1. amorphous In2O3, O atom (bonded to 4 In at 2.15 to 2.35 Å) (the higher in coupling of 2 such), defect-free, quenched sample 1: LAK on r²SCAN geometries (remark: such values missed their lab check; a learned potential made the glass) ¹⁷O quadrupole coupling C_Q (eQV_zz/h) 3.41 MHz